Calculated properties

MnGeF$_8$ in Imm2 was studied in r2SCAN+U, where its largest atomic moment equals 2.37 μB, its magnetisation equals 0.00 T and its lead of parallel spins over the best other order equals -1 meV per magnetic atom.
Mg3B2N4 in P2/c was studied in r2SCAN, where its formation energy equals -1.08 eV/atom.
LiLuSi in P$\bar{6}$2m was studied in r2SCAN, where its formation energy equals -0.63 eV/atom.
RbYbI$_3$ in Pnma was studied in r2SCAN+rVV10, where its net magnetic moment equals 0.00 μB/atom.
KTl$_2$SbO$_6$ in C2/m was studied in rev-vdW-DF2, where its density equals 6.00 g/cm³.
Within r2SCAN, KBeSb in P$\bar{6}$m2 is found to have a calculated least direct gap of 1.56 eV.
Within r2SCAN+rVV10, Cs$_2$Hg$_3$Te$_4$ in Pbcn is found to have a shear modulus of 9 GPa and a Young's modulus of 24 GPa.
LaSbTe in Pnma was studied in r2SCAN, where its volume equals 31.9 Å³/atom.